{"compound": "amorphous In-Ga-Zn-O (In:Ga:Zn = 2:1:1)", "system": "O atom (bonded to 2 In and 1 Zn; 3.85 Å from the defect) at an O vacancy with one H 2.3 Å away (charge -1; as H on metal; the missing O was bonded to 1 In and 2 Ga; the metals nearest to the vacant site are Ga at 1.7 Å, In at 1.7 Å, Ga at 2.2 Å, Zn at 3.2 Å and In at 3.2 Å)", "method": "r²SCAN", "remark": "not checked against measurements; a learned potential made the glass; it may ionize in a larger cell; metals trap two of the electrons, and in HSE06 such forms are almost never as stable as charge +1; without the cell's charged background, about 0.2 eV higher per unit of positive charge; with the core hole its sign may differ", "initial-state O 1s binding-energy shift (relative to its element's mean in the defect-free film) [eV]": -0.30, "initial-state O 1s binding-energy shift (relative to the same atom without the defect) [eV]": 0.03}